Simulation summary

When Nb₂ZrTiO₈ in I-42m is calculated with PBE, the formation energy from the elements is -2.79 eV per atom.